As3Bi2TeY6 [#12]; r2SCAN+rVV10; calculated band-gap energy: 0.00 eV
KNa2AlO3 [Pnma]; hybrid DFT (HSE06); calculated band-gap energy: 4.83 eV
SrAu4Al8Si [P4mm]; DFT (r2SCAN); calculated band-gap energy: 0.00 eV
O8RbW2Y [#15]; DFT (r2SCAN); calculated band-gap energy: 4.09 eV